We ran DFT-PBEsol on Rb2K2Zn2SiGe (space group Amm2) and found that its mean atomic volume is 32 Å³/atom.

When TiCu2Ag2Al (space group Amm2) is calculated with DFT-r2SCAN, the mean atomic volume is 15 Å³/atom.